Crystal, Case, Method, Remark, Result
Ga dangling bond with three N back-bonds and added SH near the SiO2 interface on the polar faces of GaN, "depth 0.7 Å in the GaN, Ga-polar (0001) face against SiO2, interface 1", r²SCAN, one site in one model; a lower structure may be missing; the passivant also bonds to other atoms; a nearby site is lower; a lower state of another sort isn't counted; its depth differs with its charge; the same calculation in HSE06 missed its lab check, transition level above valence band of GaN (+2/0) 0.45 eV
F on N's site with added H near the interface of Al2O3 on GaN(0001), "depth 6.2 Å in the GaN, Ga-polar (0001) face against Al2O3, interface 1", r²SCAN, one site in one model; a metastable level in HSE06; its depth differs with its charge; the same calculation in HSE06 missed its lab check, transition level above valence band of GaN (+3/+2) 1.92 eV
"dangling bond on a Si atom bonded to three N, with S added, near the interface of Si3N4 on the polar orientations of GaN", "1.0 Å deep in a-Si3N4 on N-face GaN (000-1), interface 2", HISS, one site in one model; a metastable level in HSE06; a lower structure may be missing; the passivant also bonds to other atoms; the same calculation in HSE06 missed its lab check, transition level above valence band of GaN (0/-1) 2.04 eV